{"formula": "amorphous InGaZnO4 cooled from the melt at 270 K/ps", "case": "O atom (bonded to 3 In and 1 Zn; 3.17 Å from the defect) at interstitial H (charge +1; as a hydroxyl; nearest metals Ga at 2.5 Å, Ga at 2.6 Å, Ga at 2.7 Å, In at 2.8 Å and Zn at 2.8 Å)", "xc": "r²SCAN", "remark": "not checked against measurements; a learned potential made the glass; without the cell's charged background, about 0.2 eV higher per unit of positive charge; with the core hole its sign may differ", "initial-state oxygen 1s core-electron binding energy minus its mean value in the film without defects [eV]": 0.09, "defect-induced initial-state shift in the O 1s binding energy of the same atom [eV]": 0.08}